Computed values

compound, case, method, remark, E(TS) − E(adsorbed reactants) [eV], transition-state energy minus the sum of the isolated reactant energies [eV]
"Si(111), with one Br on each top Si atom", "etch step (*Si)3SiBr + HF(g) → (*Si)2SiBrF + *SiH (HF breaking the Si-Si back bond), 1.15 nm² cell", rev-vdW-DF2//r2SCAN+rVV10, r2SCAN+rVV10 missed its lab check on barriers; a higher saddle may lie on the way; other bonds change too, 2.49, 2.32